DFT results

Formula & Method & Remark & Binding energy of the free neutral atom to the sheet (positive if bound) [eV] \\
\hline
In adsorbed on free-standing single-layer 2H-MoSe$_{2}$ & rev-vdW-DF2 & not checked against measurements & 1.17 \\
an adatom of H on free-standing monolayer InSe & rev-vdW-DF2 & the same atoms are lower as another defect; not checked against measurements & 0.89 \\
intralayer interstitial Si in free-standing monolayer WSe$_{2}$ (2H phase) & rev-vdW-DF2 & the same atoms are lower as another defect; not checked against measurements & 0.86 \\
isolated Sb adatom on an unsupported 1T-SnSe$_{2}$ monolayer & HSE06 & depends on the cell's size; not checked against measurements & 1.48 \\
single-atom F adsorbate on free-standing puckered SnS monolayer & HSE06 & not checked against measurements & 2.91 \\
Ni adsorbed on a freestanding phosphorene monolayer & HSE06 & not checked against measurements & 2.69 \\
isolated F adatom on an unsupported 1T-ZrSe$_{2}$ monolayer & r2SCAN+rVV10 & depends on the cell's size; not checked against measurements & 3.13 \\
adatom of H on free-standing monolayer MoS2 (2H) under 4% biaxial tension & rev-vdW-DF2 & depends on the cell's size; not checked against measurements & 1.16 \\
Cr adsorbed on free-standing single-layer 2H-MoTe$_{2}$ & r2SCAN+rVV10 & the same atoms are lower as another defect; not checked against measurements & 1.13 \\
Ga_ad on free-standing ML GaSe & rev-vdW-DF2 & a carrier spreads over the cell; not checked against measurements & 1.10 \\
Ti adsorbed on free-standing single-layer 2H-WS$_{2}$ & HSE06 & the same atoms are lower as another defect; not checked against measurements & 1.23 \\
an adatom of S on free-standing monolayer PdS2 (pentagonal) & rev-vdW-DF2 & not checked against measurements & 2.41 \\
isolated Cu adatom on an unsupported hBN monolayer & r2SCAN+rVV10 & not checked against measurements & 0.59 \\
isolated Bi adatom on an unsupported 1T-SnS$_{2}$ monolayer & r2SCAN+rVV10 & depends on the cell's size; not checked against measurements & 0.92 \\
isolated Cl adatom on an unsupported 1T-HfS$_{2}$ monolayer & HSE06 & not checked against measurements & 0.49 \\
single Sb atom adsorbed on free-standing pentagonal PdSe$_{2}$ monolayer & r2SCAN+rVV10 & not checked against measurements & 1.90 \\
an adatom of Se on the S face on free-standing monolayer WSSe (Janus 2H) & rev-vdW-DF2 & not checked against measurements & 1.49 \\
an adatom of O on the S face on free-standing monolayer MoSSe (Janus 2H) & rev-vdW-DF2 & not checked against measurements & 3.66 \\
isolated H adatom on an unsupported 1T-PtS$_{2}$ monolayer & rev-vdW-DF2 & not checked against measurements & 1.60 \\
single-atom O adsorbate on free-standing puckered SnSe monolayer & rev-vdW-DF2 & the same atoms are lower as another defect; depends on the cell's size; not checked against measurements & 3.75 \\
isolated Cl adatom on an unsupported 1T-PtSe$_{2}$ monolayer & HSE06 & not checked against measurements & 1.01 \\
isolated O adatom on an unsupported 1T-ZrS$_{2}$ monolayer & rev-vdW-DF2 & the same atoms are lower as another defect; not checked against measurements & 3.78 \\
single Pt atom adsorbed on a free-standing β-arsenene monolayer & rev-vdW-DF2 & the same atoms are lower as another defect; depends on the cell's size; not checked against measurements & 4.06 \\